compound	space group	case	method	remark	formation enthalpy [eV]
MnFeSi2	P2_1	H_{i}^0, 32-atom cell, chemical potentials of the pure elements	r2SCAN meta-GGA	-	0.71
HfRh2Co	P4/mmm	Rh_{Hf}^0, 32-atom cell, chemical potentials of the pure elements	r2SCAN meta-GGA	-	3.30
Zr5Ge4	P6_3/mcm	H_{i}^0, Zr-rich case, periodic cell with 36 atoms	HSE06 hybrid DFT	doubtful: it includes the strain energy of another functional's geometry	-0.06
Ag2SiTe3	P2_1/c	Si_{i}^0, 24-atom cell, chemical potentials of the pure elements	DFT (PBEsol)	-	1.34